At the r2SCAN+rVV10 level, Sb2Te3 (R-3m) (tetradymite structure, in tension along [2-1-10], other stresses relaxed) (remark: past the first instability in r2SCAN+rVV10) shows a gap between the layers (at 20% tensile strain) of 2.404 Å, a gap between the layers (at 22.5% tensile strain) of 2.364 Å, a gap between the layers (at 24.2% tensile strain) of 2.337 Å, a gap between the layers (at 25% tensile strain) of 2.327 Å, a gap between the layers (at 25.6% tensile strain) of 2.315 Å and a gap between the layers (at 26.2% tensile strain) of 2.303 Å.